DFT results

- α-cristobalite SiO$_{2}$(101) surface with 4.9 single silanol groups/nm², reaction O-SiH3* + MeOH → O-SiH2(OMe)* + H2 (co-reactant's ligand exchange; following O-H* + SiH3(NiPr2) → O-SiH3* + HNiPr2; the grafted Si is bonded to one O of the surface), periodic cell with a 1.63 nm² cross section: transition-state theory on r²SCAN+rVV10 (remark: this method missed its lab check on barriers; a higher saddle may lie on the way) common logarithm of the reaction rate in s⁻¹ per open site under 1 Torr of reactant gas at 100 °C -6.9, common logarithm of the reaction rate in s⁻¹ per open site under 1 Torr of reactant gas at 200 °C -5.5, common logarithm of the reaction rate in s⁻¹ per open site under 1 Torr of reactant gas at 300 °C -4.7, common logarithm of the reaction rate in s⁻¹ per open site under 1 Torr of reactant gas at 400 °C -4.0, base-10 logarithm of the forward reaction rate constant (s⁻¹) from the adsorbed complex at 100 °C -6.0, base-10 logarithm of the forward reaction rate constant (s⁻¹) from the adsorbed complex at 200 °C -2.6